DFT results

Within ωB97M-V//ωB97X-D3(BJ), the prereaction complex for gas-phase formation of Rh(CH3O)3F3 and HF from Rh(CH3O)2F4 and CH3OH by protonolysis (quartet PES) (remark: not checked against measurements) is found to have a H − H(separated reactants) at 298 K of -58.2 kJ/mol.
Within PBEsol on HSE06 geometries, the H-B pair (H_i–B_Al) in wurtzite AlN (charge 0, spin 1/2, about Cs symmetry, nucleus: Al with 4 N at 1.87 to 1.90 Å, 4.78 Å from the atom with the most spin, mean of 2 alike) (remark: this charge is never the stable one) is found to have a ²⁷Al nuclear quadrupole coupling constant (NQCC) of 2.02 MHz and a site spin magnetisation (Voronoi-cell integration) of 0.005 electrons.
An O atom (neighbours Ga at 1.81 Å (which has 4 O), Ga at 1.84 Å (5 O), Zn at 2.06 Å (4 O); 3.53 Å from the defect) at an O vacancy (charge 0; the missing O was bonded to 2 Ga and 1 Zn; nearest metals Ga at 1.4 Å, Ga at 1.6 Å, Zn at 2.4 Å, Ga at 3.1 Å and Ga at 3.3 Å) in amorphous Ga-Zn-O with Ga:Zn = 2:1 (spectral broadening 1 eV, measured ZnO peak used as the energy calibration standard) was studied in r²SCAN with half a core hole (remark: such values missed their lab check; a learned potential made the glass), where its O K-edge XANES onset energy at σ = 0.25 Mb equals 532.39 eV, its centre of gravity of the oxygen K-edge X-ray absorption spectrum over 528–548 eV equals 539.32 eV, its O K-edge XAS peak position (1st of 3 peaks) equals 536.7 eV, its O K-edge NEXAFS peak energy (2nd peak out of 3) equals 539.6 eV and its hν at O K-edge XAS peak 3 of 3 equals 543.1 eV.
Within r²SCAN ΔSCF on r²SCAN+rVV10 geometries, a Cl atom (bonded to Ta; Cl-Ta 2.31 Å; one of 2 alike) of intact adsorbed TaCl5 on bare monoclinic-phase ZrO2 (-111) substrate (adsorption density 0.75 nm⁻²) (remark: its lab check passed, but had no case like this) is found to have a Cl 2p3/2 binding energy (referenced to the vacuum level of the adsorbate-free surface, calibrated to one measured line) of 204.06 eV.